First-principles data

Si, Au_{i}, charge 0, spin 1/2, about Td symmetry, nucleus: Si with 4 Si at 2.34 to 2.44 Å and 1 Au at 2.49 Å, 2.49 Å from the atom with the most spin, mean of 4 alike; r²SCAN on HSE06 geometries (remark: this charge is never the stable one; probably depends on the cell's size; the isotropic part lacks core polarization); isotropic part of the ²⁹Si hyperfine tensor -48.3 MHz; axial component b of the ²⁹Si hyperfine tensor (A∥ = a + 2b) 0.93 MHz
PtSi (#62), W_{Pt}; RPBE (remark: not checked against measurements; the crystal distorts easily, so it may depend on the cell); formation energy above that of the most favorable W site, at the Pt-rich extreme where the formation energy of a native defect falls to zero 0.00 eV; formation energy above that of the most favorable W site, at the Si-rich extreme where the formation energy of a native defect falls to zero 0.00 eV; defect formation energy relative to the lowest-energy W site, with chemical potentials halfway between their extremes 0.00 eV